formula & space group & method & remark & highest optical phonon frequency at Γ [cm^-1] \\
\hline
Al$_{2}$Mg$_{3}$Se$_{6}$ & R3, #146 & PBEsol & without LO-TO splitting & 354 \\